{"formula": "dried amorphous SiO2, with strained, exposed Si and 1.4 free OH per nm²", "case": "band of the bend of OH bonded to Si (mixed with the Si-O stretch of OH bonded to Si; the lower in wavenumber of 2 such; one mode per cell), 1.5 nm² cell", "xc": "rev-vdW-DF2", "remark": "not checked against measurements; one small patch, and a learned potential made the glass", "IIR per cell (E ⊥ surface) [km/mol]": 3.2}
{"formula": "otherwise clean Si(001)-2×1", "case": "band of the bend of SiH bonded to Ge and two Si (mixed with the motion of the slab's own bonds; the lower in wavenumber of 2 such; one mode per cell) at the reacting site after the step SiH2* → SiH* + H* (bridging neighbouring atoms of two dimers in one row (Si and Ge)), 2.4 nm² cell", "xc": "r²SCAN+rVV10", "remark": "not checked against measurements; this method's intensities are noisy on Si and Ge, and weak ones by twofold or more; the product may have lower forms", "IIR per cell (E ⊥ surface) [km/mol]": 0.1}